DFT results

full-Heusler AlMn2Ti, neutral Mn-on-Ti antisite, periodic cell with 32 atoms | optB88-vdW (remark: doubtful) | density of states within about 0.4 eV of the Fermi energy: 0.848 states/eV per atom | spin polarization near the Fermi level: -58.77 % | total spin moment per cell: 24.99 μB | largest single-site spin moment (m_max): 1.809 μB
β-cristobalite silicon(IV) oxide [I-42d], Re atom occupying a Si lattice site, sublattice concentration 1/16 | HLE17 | largest single-site spin moment (m_max): 0.798 μB
Ga2PdBa2, thin film exposing the (001) face, thickness: approx. 11 Å, indexing: ordered cell, substitution: In for outermost Ga | DFT (PBEsol) | work function Φ: 2.83 eV
Zn8Cu [I4/mmm] | DFT-LDA | density of states within about 0.4 eV of the Fermi energy: 0.300 states/eV per atom
PdFeYSi2 [I-4m2], neutral vacancy on the Fe sublattice, 25-atom supercell, referenced to the pure elements | DFT (PBEsol) | formation energy: 1.22 eV
Pt2ZrSe4Te2 [P3m1], Sc atom occupying a Zr lattice site, sublattice concentration 1/4 | DFT (PBEsol) | density of states within about 0.4 eV of the Fermi energy: 0.234 states/eV per atom
(100) W3Zr3N4 surface [C2], 3.9 Å slab | HSE06 hybrid DFT | density of states within about 0.2 eV of the Fermi energy: 0.419 states/eV per atom
CoSrSeO6 [P312] | HSE06 hybrid DFT | largest single-site spin moment (m_max): 0.525 μB